First-principles data

Formula  Symmetry  Theory  Result
rhombohedral Ni₃TeO₆  R3  DFT (r2SCAN)  density 6.42 g/cm3; E_hull (compound itself excluded from the hull) -36 meV per atom; atomization energy per atom 4.50 eV per atom
Rb2NaMnCl6  P21/c  r²SCAN+U  average volume per atom 26.8 Å3/atom